First-principles data

## cubic IrAsTe [P2_13]
PET-OMAD-S (machine-learned potential) results
cell volume per atom: 19.7 Å^3/atom

## monoclinic Pt3NiTi [Cm]
DFT (PBEsol) results
formation energy from the elements: -0.58 eV atom⁻¹

## Cu5In [C2/m], +3% biaxial strain in the (001) plane
HSE06 hybrid DFT results
DOS within ~0.2 eV of EF: 0.247 states/eV per atom
strain-induced change in total energy: 13.86 meV atom⁻¹
average in-plane stress (tensile positive): 5.100 GPa

## hexagonal CuHf4GeN2 [P-6m2]
WC results
DOS within ~0.2 eV of EF: 0.365 states/eV per atom

## orthorhombic Sn2HgPb3Te6 [Amm2]
HISS results
calculated band gap Eg: 0.00 eV

## Hf2Al [I4/mcm]
r2SCAN meta-GGA results
cell volume per atom: 20.2 Å^3/atom

## Si3Ge2Sn [I-4m2], -2.4% uniaxial strain along [001]
DFT-LDA results
cell volume per atom: 22.6 Å^3/atom

## orthorhombic CaSrKRbSb2 [Pmm2]
r2SCAN meta-GGA results
calculated band gap Eg: 1.86 eV